First-principles data

Ta in place of one N atom 4.8 Å below the N-terminated ε-TaN(10-11) surface, Ta relaxes off the site; BEEF-vdW on rescaled rev-vdW-DF2 geometries (remark: the same calculation in rev-vdW-DF2 missed its lab check on pure metals; metastable, as a structure with a displaced host atom lies over 1 eV lower); substitution energy (Ta taken from solid Ta, N returned to gaseous NH3 minus 3/2 H2): 9.93 eV
Pt in place of one Ru atom in the top plane of the Ru(10-11) surface; RPBE on rescaled rev-vdW-DF2 geometries (remark: the same calculation in rev-vdW-DF2 missed its lab check on pure metals); substitution energy (Pt taken from solid Pt, Ru returned to solid Ru): -0.84 eV; segregation energy (from the like site 4.4 Å deep, negative if this site is favored): -0.82 eV
Rh substituting for one Mo atom 4.0 Å beneath the stepped Mo(321) surface; BEEF-vdW on rescaled rev-vdW-DF2 geometries (remark: the same calculation in rev-vdW-DF2 missed its lab check on pure metals); substitution energy (Rh taken from solid Rh, Mo returned to solid Mo): 0.47 eV
substitutional W at a top-layer Si site of the Si/Ti-terminated Ti₅Si₃(0001) surface; rev-vdW-DF2 (remark: this method missed its lab check on pure metals); substitution energy (W taken from solid W, Si returned to solid Si): 2.99 eV
Zr-doped ferromagnetic Ni(111) (one Ni site substituted, 2.0 Å below the surface); r²SCAN+rVV10 on rescaled rev-vdW-DF2 geometries (remark: the same calculation in rev-vdW-DF2 missed its lab check on pure metals); substitution energy (Zr taken from solid Zr, Ni returned to ferromagnetic solid Ni): -0.66 eV; segregation energy (from the like site 4.0 Å deep, negative if this site is favored): -0.26 eV